We ran MACE-MPA-0 (machine-learned potential) on Ti₃VS₈ in No. 71 and found that its atomic volume is 19 Å³/atom.
When ordered Cd₀.₆Zn₀.₄S₀.₄Se₀.₆ in No. 160 is calculated with DFT (r2SCAN), the atomic volume is 25 Å³/atom.
We ran EAM (force field) on Au₃Ag₄ in No. 12 and found that its atomic volume is 17 Å³/atom.
When Mg3RhAl3Si2 in P-62m is calculated with PET-MAD-S 1.6 (machine-learned potential), the atomic volume is 17 Å³/atom.